DFT results

At the HSE06 ΔSCF on r²SCAN+rVV10 geometries level, a surface Hf atom (bonded to 5 O, and to S of the adsorbate; 0.8 Å below the adsorbate-free surface's top heavy atom) beside intact adsorbed EtSH on clean m-HfO₂(001) (θ = 0.95 nm⁻²) (remark: its lab check passed, but had no case like this; the surface is metastable, as it has a lower form; at best metastable, as a reacted form is lower; less sure for a transition metal in a compound) shows a Hf 4f7/2 BE shift from the substrate signal of -0.06 eV.